Simulation summary

SCAN predicts that CO4Si in I-4 has a mh* (harmonic average over directions) of 3.617 mₑ. PW91 gives β-Si3N4 in P63/m (+1% biaxial strain in the (10-10) plane) a mh* (harmonic average over directions) of 0.985 mₑ. DFT (r2SCAN) predicts that Ag2PbO2 (silver plumbite) in C2/c (remark: doubtful) has a mh* (harmonic average over directions) of 1.031 mₑ. PBE+D3(BJ) gives Al4TeSeS2 in P3m1 a mh* (harmonic average over directions) of 0.303 mₑ, a Hill-averaged shear modulus GH of 19.53 GPa, a Young's modulus (Voigt–Reuss–Hill average) of 48.57 GPa, an elastic stiffness constant C11 of 94.32 GPa and an elastic stiffness constant C12 of 24.71 GPa. revPBE gives B1 calcium monotelluride a mh* (harmonic average over directions) of 0.346 mₑ. DFT (r2SCAN) gives HfO6Sr2Ti in Amm2 (+3% [001]/[100] shear strain) (remark: doubtful) a mh* (harmonic average over directions) of 1.352 mₑ. DFT (r2SCAN) predicts that Al3As2InP2 in Pmm2 has a mh* (harmonic average over directions) of 0.294 mₑ. DFT-PBE gives Ag2NbO6Ta in R3 a mh* (harmonic average over directions) of 1.844 mₑ.